DFT results

* ScPtP [P-6m2, no. 187]: DFT-r2SCAN unscreened plasma energy of free electrons 4.41 eV, least unscreened plasma energy over polarisations 4.23 eV, lowest plasmon 14.69 eV, interband onset 0.89 eV, sunlight absorbed by an opaque piece 53 %, daylight through a 10 nm film 32 %
* Sc3Pd [Immm]: DFT-r2SCAN unscreened plasma energy of free electrons 4.02 eV, least unscreened plasma energy over polarisations 3.74 eV, lowest plasmon 7.44 eV, plasmonic quality −ε1/ε2 at 633 nm 0.23, sunlight absorbed by an opaque piece 43 %, daylight through a 10 nm film 33 %
* La3Pd12Sn [P4/mmm, no. 123]: DFT-r2SCAN unscreened plasma energy of free electrons 3.26 eV, least unscreened plasma energy over polarisations 2.75 eV, lowest plasmon 9.96 eV, sunlight absorbed by an opaque piece 50 %, daylight through a 10 nm film 22 %, width of hyperbolic range 0.00 eV
* Sr2Zn2Al [Immm, no. 71]: DFT-r2SCAN unscreened plasma energy of free electrons 4.30 eV, least unscreened plasma energy over polarisations 2.67 eV, lowest plasmon 10.40 eV, plasmonic quality −ε1/ε2 at 633 nm 0.58, sunlight absorbed by an opaque piece 39 %, daylight through a 10 nm film 32 %
* ZrTi5N4 [C2/m, no. 12]: DFT-r2SCAN unscreened plasma energy of free electrons 3.22 eV, least unscreened plasma energy over polarisations 2.64 eV, lowest plasmon 15.03 eV, plasmonic quality −ε1/ε2 at 633 nm 0.14, sunlight absorbed by an opaque piece 42 %, daylight through a 10 nm film 25 %
* Pd2Au2Zn3 [C2/m]: DFT-r2SCAN unscreened plasma energy of free electrons 6.82 eV, least unscreened plasma energy over polarisations 6.25 eV, plasmonic quality −ε1/ε2 at 633 nm 0.89, sunlight absorbed by an opaque piece 29 %, daylight through a 10 nm film 35 %, width of hyperbolic range 0.00 eV
* Sc4PdCu2Al [R-3m]: DFT-r2SCAN unscreened plasma energy of free electrons 3.96 eV, least unscreened plasma energy over polarisations 3.26 eV, lowest plasmon 13.10 eV, plasmonic quality −ε1/ε2 at 633 nm 0.12, sunlight absorbed by an opaque piece 43 %, daylight through a 10 nm film 37 %
* PtIn3 [Pnma]: DFT-r2SCAN unscreened plasma energy of free electrons 5.09 eV, least unscreened plasma energy over polarisations 4.46 eV, lowest plasmon 12.23 eV, plasmonic quality −ε1/ε2 at 633 nm 0.47, sunlight absorbed by an opaque piece 29 %, daylight through a 10 nm film 15 %
* YbCuSb [P6_3/mmc, no. 194]: DFT-r2SCAN unscreened plasma energy of free electrons 2.02 eV, least unscreened plasma energy over polarisations 1.02 eV, lowest plasmon 13.60 eV, sunlight absorbed by an opaque piece 56 %, daylight through a 10 nm film 19 %, width of hyperbolic range 0.00 eV
* HfTi5C3 [C2/m, no. 12]: DFT-r2SCAN unscreened plasma energy of free electrons 3.37 eV, least unscreened plasma energy over polarisations 3.00 eV, lowest plasmon 16.56 eV, sunlight absorbed by an opaque piece 51 %, daylight through a 10 nm film 31 %, width of hyperbolic range 0.00 eV
* Sc2RhGeSi [C2/m, no. 12]: DFT-r2SCAN unscreened plasma energy of free electrons 2.60 eV, least unscreened plasma energy over polarisations 2.13 eV, lowest plasmon 17.16 eV, sunlight absorbed by an opaque piece 50 %, daylight through a 10 nm film 27 %, width of hyperbolic range 0.00 eV
* Sr2PdAgP2 [P-6m2, no. 187]: DFT-r2SCAN unscreened plasma energy of free electrons 3.70 eV, least unscreened plasma energy over polarisations 0.16 eV, lowest plasmon 1.55 eV, width of clear window above plasmon 0.04 eV, sunlight absorbed by an opaque piece 57 %, daylight through a 10 nm film 49 %
* Mg2Ir3PdSi4 [P-4m2, no. 115]: DFT-r2SCAN unscreened plasma energy of free electrons 4.06 eV, least unscreened plasma energy over polarisations 2.92 eV, lowest plasmon 19.66 eV, plasmonic quality −ε1/ε2 at 633 nm 0.27, sunlight absorbed by an opaque piece 38 %, daylight through a 10 nm film 23 %
* Zr2Rh2Zn [Immm]: DFT-r2SCAN unscreened plasma energy of free electrons 4.19 eV, least unscreened plasma energy over polarisations 3.46 eV, lowest plasmon 13.49 eV, sunlight absorbed by an opaque piece 43 %, daylight through a 10 nm film 27 %, width of hyperbolic range 0.00 eV
* Fe2Sc3B2N3 [I4/mmm, no. 139]: DFT-r2SCAN unscreened plasma energy of free electrons 3.06 eV, least unscreened plasma energy over polarisations 2.27 eV, lowest plasmon 12.16 eV, sunlight absorbed by an opaque piece 57 %, daylight through a 10 nm film 30 %, width of hyperbolic range 0.00 eV
* VMn2Ga5 [I4/mmm]: DFT-r2SCAN unscreened plasma energy of free electrons 3.87 eV, least unscreened plasma energy over polarisations 3.04 eV, lowest plasmon 15.41 eV, sunlight absorbed by an opaque piece 42 %, daylight through a 10 nm film 17 %, width of hyperbolic range 0.00 eV